DFT results

LDA gives TaAl5 intermetallic in No. 167 (+2.25% [0001] uniaxial strain) (remark: doubtful) an energy relative to the unstrained cell of 5.876 meV/atom.

PBEsol+D3(BJ) gives rutile GeO2 in P42/mnm (+1% uniaxial strain along [100]) an energy relative to the unstrained cell of 0.492 meV/atom and a uniaxial stress, positive in tension of 1.710 GPa.

PBE+D3(BJ) gives a two-dimensional crystal of indium(II) selenide (InSe) (in-plane εxx = εyy = +3%) an energy relative to the unstrained cell of 11.17 meV/atom and a mean in-plane stress, positive in tension of 1.811 N/m.

PBE predicts that HfZrO4 in P-4m2 (-0.8% biaxial strain in the (001) plane) has an energy relative to the unstrained cell of 2.573 meV/atom and a mean in-plane stress, positive in tension of -4.621 GPa.

PET-OMAD-S (machine-learned potential) predicts that GeSiO4 in P2/c (-1% biaxial strain in the (001) plane) has an energy relative to the unstrained cell of 2.816 meV/atom and a mean in-plane stress, positive in tension of -5.458 GPa.

PET-OMAD-S (machine-learned potential) predicts that LuZr intermetallic in No. 8 (-0.8% [010] uniaxial strain) has an energy relative to the unstrained cell of 0.389 meV/atom and a uniaxial stress, positive in tension of -0.668 GPa.

non-SCC DFTB (tight binding) predicts that willemite-II trisilicon tetranitride in No. 220 (-1.5% [001] uniaxial strain) has an energy relative to the unstrained cell of 1.907 meV/atom and a uniaxial stress, positive in tension of -4.251 GPa.

MACE-MPA-0 (machine-learned potential) gives tetragonal potassium hexabromostannate(IV) (biaxially strained by +2.4% in the (001) plane) an energy relative to the unstrained cell of 1.718 meV/atom and a mean in-plane stress, positive in tension of 0.273 GPa.

PBEsol+D3(BJ) gives Bi2O2Se in I4/mmm (-1.6% uniaxial strain along [001]) an energy relative to the unstrained cell of 1.696 meV/atom and a uniaxial stress, positive in tension of -1.901 GPa.

PET-OMAD-S (machine-learned potential) gives wurtzite magnesium telluride (+3% [1-100] uniaxial strain) an energy relative to the unstrained cell of 3.031 meV/atom and a uniaxial stress, positive in tension of 1.008 GPa.

MACE-MPA-0 (machine-learned potential) predicts that Nb2W5 intermetallic in No. 12 (+1% [100] uniaxial strain) has an energy relative to the unstrained cell of 1.391 meV/atom and a uniaxial stress, positive in tension of 2.660 GPa.

SevenNet-l3i5 (machine-learned potential) gives Cu2CdSnTe2S2 in No. 42 (+3% (001) biaxial strain, out-of-plane dimension fixed) an energy relative to the unstrained cell of 15.44 meV/atom and a mean in-plane stress, positive in tension of 2.948 GPa.

CHGNet 0.3.0 (machine-learned potential) gives BST 50/50 (BaSrTi2O6) in No. 6 (biaxially strained by +1.2% in the (001) plane) (remark: doubtful) an energy relative to the unstrained cell of 0.547 meV/atom and a mean in-plane stress, positive in tension of 0.898 GPa.

PBE predicts that the palladium nickel silicide PdNi3Si4 in No. 6 (biaxially strained by -1% in the (100) plane) (remark: doubtful) has an energy relative to the unstrained cell of 1.464 meV/atom.

PET-OMat-S (machine-learned potential) gives ordered W0.5Mo0.5Si2 in No. 12 (-2% [100] uniaxial strain) an energy relative to the unstrained cell of 7.420 meV/atom and a uniaxial stress, positive in tension of -8.907 GPa.

PBEsol predicts that the strontium zirconium hafnium oxide Sr3ZrHf2O9 in No. 123 (biaxially strained by -3% in the (001) plane) has an energy relative to the unstrained cell of 34.81 meV/atom and a mean in-plane stress, positive in tension of -14.26 GPa.

PET-OMAD-S (machine-learned potential) predicts that NiAuAg6In4 intermetallic in No. 8 (+2% (010) biaxial strain, out-of-plane dimension fixed) has an energy relative to the unstrained cell of 8.490 meV/atom and a mean in-plane stress, positive in tension of 3.632 GPa.

PBE predicts that the copper indium aluminum sulfide Cu2InAlS4 in No. 82 (+2% (001) biaxial strain, out-of-plane dimension fixed) has an energy relative to the unstrained cell of 7.010 meV/atom and a mean in-plane stress, positive in tension of 2.790 GPa.

LDA predicts that In2PSb in P3m1 (+1.5% uniaxial strain along [0001]) has an energy relative to the unstrained cell of 1.966 meV/atom and a uniaxial stress, positive in tension of 1.440 GPa.

r²SCAN+rVV10 gives AgInAsCl in P3m1 (+2% biaxial strain in the (0001) plane, other dimensions held) an energy relative to the unstrained cell of 6.970 meV/atom and a mean in-plane stress, positive in tension of 2.032 GPa.

r2SCAN predicts that ordered Cd0.8Hg0.2Se in No. 119 (biaxially strained by +2% in the (100) plane) has an energy relative to the unstrained cell of 5.172 meV/atom and a mean in-plane stress, positive in tension of 1.532 GPa.

PET-OMAD-S (machine-learned potential) gives Sr5Bi3 intermetallic in No. 193 (+2.25% [1-100] uniaxial strain, lateral dimensions fixed) an energy relative to the unstrained cell of 3.717 meV/atom and a uniaxial stress, positive in tension of 1.358 GPa.

PET-OMAD-S (machine-learned potential) gives the tungsten molybdenum silicide W2MoSi6 in No. 21 (+2.4% [100] uniaxial strain, lateral dimensions fixed) an energy relative to the unstrained cell of 8.972 meV/atom and a uniaxial stress, positive in tension of 8.734 GPa.

PET-OMat-S (machine-learned potential) gives copper thiogallate (CuGaS2) in No. 156 (biaxially strained by -1% in the (0001) plane) an energy relative to the unstrained cell of 1.735 meV/atom and a mean in-plane stress, positive in tension of -1.442 GPa.

PET-MAD-S 1.6 (machine-learned potential) gives Ge2SiC in No. 156 (+3% (0001) biaxial strain, out-of-plane dimension fixed) an energy relative to the unstrained cell of 20.02 meV/atom and a mean in-plane stress, positive in tension of 6.068 GPa.

PBE gives the cesium potassium indium iodide Cs2KInI6 in No. 225 (biaxially strained by +2.4% in the (001) plane) an energy relative to the unstrained cell of 5.752 meV/atom and a mean in-plane stress, positive in tension of 0.754 GPa.

MACE-MPA-0+D3(BJ) (machine-learned potential) gives disilver sulfide (Ag2S) in No. 63 (-1.5% [100] uniaxial strain) (remark: doubtful: it relaxed to a cell whose proportions differ from the given one's by over 8%) an energy relative to the unstrained cell of 0.990 meV/atom and a uniaxial stress, positive in tension of -1.108 GPa.

PET-OMAD-S (machine-learned potential) predicts that the strontium zirconium titanium oxide Sr3ZrTi2O9 in No. 164 (biaxially strained by +0.75% in the (11-20) plane) has an energy relative to the unstrained cell of 1.383 meV/atom and a mean in-plane stress, positive in tension of 2.334 GPa.

r²SCAN+D3(BJ)-ATM gives 2H-tungsten(IV) selenide (biaxially strained by -1.2% in the (0001) plane) an energy relative to the unstrained cell of 4.569 meV/atom and a mean in-plane stress, positive in tension of -2.987 GPa.

r²SCAN+D4 predicts that wurtzite aluminium antimonide in No. 186 (biaxially strained by -1% in the (11-20) plane) has an energy relative to the unstrained cell of 2.225 meV/atom and a mean in-plane stress, positive in tension of -1.204 GPa.

PBE gives a two-dimensional crystal of Hf2Zr2Se4Te3S (+2% uniaxial strain along the shortest lattice vector) an energy relative to the unstrained cell of 2.341 meV/atom and a uniaxial stress, positive in tension of 0.917 N/m.

PET-OMat-S (machine-learned potential) predicts that LiAgGeS3 in No. 4 (+2% (001) biaxial strain, out-of-plane dimension fixed) has an energy relative to the unstrained cell of 4.699 meV/atom and a mean in-plane stress, positive in tension of 1.653 GPa.